Simulation summary

1. Sc3Mg2 [P4/mmm], (001) surface, ending in Sc over Mg, Sc, Mg and Sc: r2SCAN vacuum work function 3.13 eV
2. intermetallic CeCr4Al8(110) [I4/mmm, #139], terminated by half a layer of Cr, with 2 Al beneath: r2SCAN vacuum work function 4.25 eV
3. CrRhAs [P-62m], (11-21) surface, ending in 2 As over 2 Cr: r2SCAN vacuum work function 4.57 eV
4. fluorite-type PtGa2 [Fm-3m], (111) surface, ending in Ga over Pt: r2SCAN vacuum work function 4.33 eV
5. Ti5Al2C3 [R-3m], (0001) surface, ending in Al over Ti and C: r2SCAN vacuum work function 4.32 eV
6. Nb2Si (niobium silicide) [Pnma, #62], (100) surface plane, Nb-terminated, with Nb beneath: r2SCAN vacuum work function 4.11 eV
7. inverse perovskite Sc3AlC(111), Sc3Al-terminated, with C beneath: r2SCAN vacuum work function 3.82 eV
8. Mg3FeAl9Si5 (magnesium iron aluminum silicide) [P-62m, #189], (10-11) surface plane, Al-terminated, with Si beneath: r2SCAN vacuum work function 4.17 eV
9. HgIn4As4Se(0001) [R3m, #160], terminated by half a layer of Hg, with Se beneath: r2SCAN+rVV10 vacuum work function 5.46 eV
10. Zr2Co12P7 (zirconium cobalt phosphide) [P-6, #174], (12-31) surface plane, P-terminated, with CoP beneath: r2SCAN vacuum work function 4.46 eV
11. Ag2BiS3 (silver bismuth sulfide) [P-1, #2], (212) surface plane, Ag2BiS3-terminated, with Ag2BiS3 beneath: r2SCAN vacuum work function 5.14 eV
12. SrMgAu2Ga [I-4m2], (101) surface, ending in half a plane of Sr over Mg: r2SCAN vacuum work function 2.89 eV
13. intermetallic CrIr3(100) [Pm-3m, #221], CrIr-terminated, with 2 Ir beneath: r2SCAN vacuum work function 5.02 eV
14. Y4MgAg2Zn [R-3m], (10-11) surface, ending in Mg over Y: r2SCAN vacuum work function 3.14 eV
15. AlTiN2 (aluminum titanium nitride) [P4/mmm, #123], (100) surface plane, terminated by half a layer of AlN, with TiN beneath: r2SCAN vacuum work function 4.51 eV
16. H-phase Ti2AlC(10-10), Ti2Al-terminated, with 2 C beneath: r2SCAN vacuum work function 3.50 eV
17. NiAs-type chromium antimonide(0001) [P63/mmc, #194], Sb-terminated, with Cr beneath: r2SCAN vacuum work function 4.64 eV
18. SrCu4As2 (strontium copper arsenide) [R-3m, #166], (10-11) surface plane, Cu-terminated, with As beneath: r2SCAN vacuum work function 3.78 eV
19. NiAs-type chromium(II) selenide(10-10), Se-terminated, with 2 Cr beneath: r2SCAN vacuum work function 4.78 eV
20. intermetallic Li2In(001) [Cmcm, #63], Li2In-terminated, with Li2In beneath: r2SCAN vacuum work function 3.89 eV
21. BiFeOTe2(01-1) [P1, #1], Te-terminated, with Fe beneath: r2SCAN vacuum work function 5.03 eV
22. Sc3AlO (scandium aluminum oxide) [Pm-3m, #221], (111) surface plane, O-terminated, with Sc3Al beneath: r2SCAN vacuum work function 4.36 eV
23. intermetallic BaCu2Ga(10-11) [R-3m, #166], Ga-terminated, with Cu beneath: r2SCAN vacuum work function 3.76 eV
24. CaAuAs (calcium gold arsenide) [P63/mmc, #194], (0001) surface plane, terminated by half a layer of Ca, with AuAs beneath: r2SCAN vacuum work function 1.59 eV
25. Cu2MnIn [Fm-3m], (100) surface, ending in half a plane of Cu over MnIn: r2SCAN vacuum work function 4.42 eV
26. Sr2CoAuN [P4/mmm], (001) surface, ending in half a plane of CoAu over Sr2N: r2SCAN vacuum work function 3.57 eV
27. Y6P5Se [C2/m], (10-1) surface, ending in Y6P5Se over Y6P5Se: r2SCAN vacuum work function 3.36 eV
28. Cu2TiS4 [Imma], (011) surface, ending in half a plane of CuTi2 over 3 S: r2SCAN vacuum work function 5.75 eV
29. intermetallic NdNiAl(10-10) [P-62m, #189], Nd-terminated, with Ni beneath: r2SCAN vacuum work function 2.65 eV
30. Ba2CaOsO6 [Fm-3m], (100) surface, ending in CaOsO4 over O: r2SCAN vacuum work function 3.75 eV
31. Co2MnAl [Fm-3m], (111) surface, ending in half a plane of Co over Al: r2SCAN vacuum work function 4.27 eV
32. intermetallic Mo3Al8(113) [C2/m, #12], Mo-terminated, with MoAl8 beneath: r2SCAN vacuum work function 4.42 eV